First-principles data

a-InGaZnO<sub>4</sub> at a low density of 5.53 g/cm³, O atom (neighbours Ga at 1.86 Å (which has 4 O), Ga at 1.94 Å (4 O), In at 2.06 Å (5 O); 2.79 Å from the defect) at interstitial H (charge -1; as H on metal; nearest metals Ga at 1.6 Å, Zn at 1.7 Å, Ga at 3.1 Å, Ga at 3.1 Å and Ga at 3.1 Å) by LAK on r2SCAN geometries (remark: such values missed their lab check; a learned potential made the glass; usually not the lowest form at this charge) → quadrupole coupling C_Q of ¹⁷O 3.67 MHz, field-gradient asymmetry η 0.22